First-principles data

When NiTaB2 [#62] is calculated with r²SCAN, the colour CIELAB (L*) is 77, the colour CIELAB (a*) is 0.00, the colour CIELAB (b*) is 4 and the colour CIELAB (C*) is 4. We ran r²SCAN on Pu2BiBa3O9 [#164] and found that its hole mass (in the ab plane) is 8.3 m_e and its hole mass (along c) is 34 m_e. When BiAgCsBr5 [#15] is calculated with r2SCAN+rVV10, the formation energy is -1.02 eV/atom. We ran r²SCAN on Ti2Co6C [Fm-3m] and found that its electrons per atom (filled shells, Ti 3d) is 2.9, its band centre from the Fermi level (filled shells, Ti 3d) is -2.85 eV, its electrons per atom (filled shells, Co 3d) is 7.9, its band centre from the Fermi level (filled shells, Co 3d) is -2.35 eV, its electrons per atom (filled shells, C 2p) is 3.4 and its band centre from the Fermi level (filled shells, C 2p) is -6.44 eV. We ran r²SCAN on IrV9 [#12] and found that its permittivity at 633 nm (ε1) is -1.7 and its permittivity at 633 nm (ε2) is 28. We ran HSE06 on Rb2CoCl4 (rubidium tetrachlorocobaltate(II)) [#62] and found that its sizes of the largest moments within atomic spheres (Co) is 2.58 μB. When CuPO3 [#148] is calculated with r²SCAN, the field gradient Vzz (Cu) is -6.94 ×10²¹ V/m², the field gradient's asymmetry (Cu) is 0.44, the quadrupole coupling size (Cu) is 36.9 MHz, the highest NQR line (Cu) is 19.0 MHz, the field gradient Vzz (P) is -6.83 ×10²¹ V/m² and the field gradient's asymmetry (P) is 0.58. We ran r²SCAN on Np2RbF7 [#65] and found that its electron density of states mass is 0.64 m_e, its effective density of conduction states at 300 K is 1.3e+19 per cm³, its distance to the next conduction band of its spin is 0.37 eV, its hole density of states mass is 40 m_e, its effective density of valence states at 300 K is 6.3e+21 per cm³ and its distance to the next valence band of its spin is 0.01 eV. We ran r2SCAN shifted to the HSE06 gap on Ba4ZrOs3O12 [R-3m] and found that its calculated onset above band gap is 0.20 eV, its onset of direct absorption at 10 per μm is 1.47 eV, its direct absorption at 589 nm is 2.9 per μm and its efficiency of an ideal solar cell 0.5 μm thick by direct absorption is 25.8 %. When Rh3Ba7 [#186] is calculated with r²SCAN, the volume is 37.9 Å³/atom. When V3C2P [#194] is calculated with r²SCAN, the reflectance (450 nm) is 47 %, the reflectance (550 nm) is 50 %, the reflectance (633 nm) is 60 % and the reflectance (650 nm) is 61 %. We ran r²SCAN on NiMg11La [#12] and found that its formation energy is -0.06 eV/atom. We ran r2SCAN+U+rVV10 on TiSrKBr6 [#9] and found that its volume is 30.7 Å³/atom. When Zn8RuMg3 [#156] is calculated with r²SCAN, the width of hyperbolic range is 0.00 eV and the mean interband ε2 from 800 to 2500 nm is 51. We ran r²SCAN on La2CuAlS5 [Cmc21] and found that its electrons per atom (filled shells, S 3p) is 4.7 and its band centre from the valence band top (filled shells, S 3p) is -2.79 eV. We ran r2SCAN+rVV10 on C14H18N4O2S2Si [#5] and found that its energy above hull is 208 meV/atom, its cohesive energy is 4.77 eV/atom and its density is 1.45 g/cm³. When pyrite-type MgSe2 is calculated with r²SCAN, the mean Bader basin volume (Mg) is 6.2 Å³ and the mean Bader basin volume (Se) is 30.8 Å³. When LuSb2O4Cl [#123] is calculated with r²SCAN, the energy above hull is 0.0 meV/atom, the cohesive energy is 4.95 eV/atom, the density is 7.01 g/cm³ and the formation energy with spin-orbit coupling is -2.174 eV/atom. When La2RuAgZn [P21/m] is calculated with r²SCAN, the plasma frequency is 2.94 eV, the rms Fermi velocity is 3.41 ×10⁵ m/s, the resistivity times mean free path is 20.5 ×10⁻¹⁶ Ω m², the lowest plasma frequency is 2.46 eV, the highest plasma frequency is 3.47 eV and the resistivity times mean free path along best axis is 16.0 ×10⁻¹⁶ Ω m². When Ta2O5 (tantala) [#12] is calculated with r2SCAN+rVV10, the hole mass (along c) is 1.2 m_e, the hole mass (along b) is 2.5 m_e and the hole mass (along a) is 32 m_e. We ran r2SCAN+rVV10 on CdCaSrBr6 [#163] and found that its nearest neighbours (Cd–Br) is 2.78 Å, its nearest neighbours (Ca–Br) is 2.87 Å and its nearest neighbours (Sr–Br) is 3.05 Å. We ran r²SCAN on Pd4YLa [#216] and found that its states at the Fermi level per eV per atom of its element (La 5d) is 0.31, its states at the Fermi level per eV per atom of its element (La 4f) is 0.057, its states at the Fermi level per eV per atom of its element (Y 4d) is 0.40 and its states at the Fermi level per eV per atom of its element (Pd 4d) is 0.089. We ran r²SCAN on W5Ta4 [#164] and found that its states at the Fermi level is 0.59 per eV per atom. We ran r2SCAN+rVV10 on C14H8ClCuN5O4 [#9] and found that its quadrupole coupling size (Cl) is 0.870 MHz and its highest NQR line (Cl) is 0.500 MHz.